ordered Cd0.5Hg0.5S0.25Te0.75 (Pmm2), P(Te) (site 1 of 3), 1 out of 12
functional: HSE06
remark: doubtful: it includes the strain energy of another functional's geometry
substitution energy E_sub: 1.69 eV

Ti4TaRu (C2/m), (110) surface plane, 11.6 Å slab
functional: LDA
DOS near E_F (about ±0.2 eV): 1.333 states/eV per atom

In2Ga3AlAs6 (Pmm2), neutral In-on-Al antisite, 48-atom cell, from the pure elements
functional: mBEEF
remark: doubtful: it includes the strain energy of another functional's geometry
formation energy E_f: 0.85 eV

L10 CoPt (P4/mmm), Rh substituting for Pt, 1 in 16
functional: r2SCAN-L
remark: doubtful: it includes the strain energy of another functional's geometry
substitution energy E_sub: 0.28 eV

VCr8 (I4/mmm), (110) surface plane, 12.0 Å slab
functional: HSE06
work function: 4.83 eV

ordered Cd0.2Hg0.4Zn0.4Se (Imm2), (100) surface plane, 8.3 Å slab
functional: SG4
remark: doubtful: it includes the strain energy of another functional's geometry
surface energy σ: 0.24 J/m^2

Ca4Sn2N (I41/amd), (001) surface, 21.5 Å film
functional: HSE06
work function: 3.80 eV

La2FePdO6 (R-3)
functional: PBEsol
remark: not the ground state
mean atomic volume: 12.0 Å3/atom